Computed values

PBEsol gives BaGaBi (P3m1) an elastic constant C33 of 44.78 GPa, an elastic constant C44 of 29.42 GPa, a Poisson's ratio (Hill average) of 0.271, a longitudinal speed of sound in a polycrystal of 2.954 km/s, a transverse speed of sound in a polycrystal of 1.655 km/s and an elastic Debye temperature of 171.7 K.